Computed values

Task: estimate the HSE06 (relaxed in HSE06) result for interstitial oxygen in amorphous InGaZnO₄ quenched at 270 K/ps (at a site where it rests at charge 0 as a peroxide ion, with O bonded to Ga at 1.90 Å, Ga at 2.04 Å, and O bonded to In at 2.31 Å, Zn at 2.31 Å, In at 2.63 Å) (remark: a learned potential made the glass; not checked against measurements, and a related check on crystals missed; one site in one model).
Answer: (1-/0) CTL below the CBM 0.55 eV, (2-/1-) CTL below the CBM 1.41 eV, (2-/0) CTL above the VBM 1.52 eV, (1-/0) CTL above the VBM 1.95 eV and (2-/1-) CTL above the VBM 1.10 eV